Compound & System & Method & Mean Bader charge on Sc atoms [e] & Mean Bader charge on Hf atoms [e] & Mean Bader charge on V atoms [e] & Mean Bader charge on O atoms [e] \\
\hline
Sc/V co-substituted HfO$_{2}$ (monoclinic, P21/c) with cation fractions of 3.12% and 3.12%, respectively & zero pressure, one Hf$_{30}$ScVO$_{64}$ SQS & r2SCAN+rVV10 & 2.12 & 2.72 & 2.34 & -1.35 \\